Calculated properties

a bilayer of MoSSe (S-Mo-Se from the bottom) on MoSSe (Se-Mo-S from the bottom) midway between AbA BcB and AbA CaC stacking (at -2% biaxial strain, sites lettered from the bottom, anions in capitals) was studied in HSE06-D3(BJ) on r2SCAN+rVV10 geometries (remark: not checked against measurements; sensitive to the layer spacing, which this method didn't relax), where its relative stacking energy (AbA BcB set to zero) equals 26.04 meV per unit cell.